Crystal & System & Method & Result \\
\hline
α-cristobalite SiO$_2$(101) surface with 4.9 single silanols/nm² & etch step (*O)3SiF + MeOH(g) → (*O)2SiF(OCH3) + *OH (MeOH breaking the Si-O back bond), simulation box with 1.63 nm² in-plane area & r2SCAN+rVV10 & Si-O distance at the transition state (a bond that the reaction forms) 1.76 Å; O-H distance at the transition state (a bond that the reaction forms) 1.23 Å; scissile O–H bond length in the transition structure 1.18 Å; scissile Si–O bond length in the transition structure 1.88 Å; lower bound on the imaginary frequency of the transition state 899 cm⁻¹ \\
hydrogen-terminated silicon (111) with one Si-H bond per top-layer atom & etch step (*Si)3Si(NH2) + H2O(g) → (*Si)2Si(NH2)(OH) + *SiH (H2O breaking the Si-Si back bond), simulation box with 1.15 nm² in-plane area & r2SCAN+rVV10 & Si-O distance at the transition state (a bond that the reaction forms) 1.81 Å; Si-H distance at the transition state (a bond that the reaction forms) 1.85 Å; scissile O–H bond length in the transition structure 1.10 Å; scissile Si–Si bond length in the transition-state geometry 3.21 Å; lower bound on the imaginary frequency of the transition state 427 cm⁻¹ \\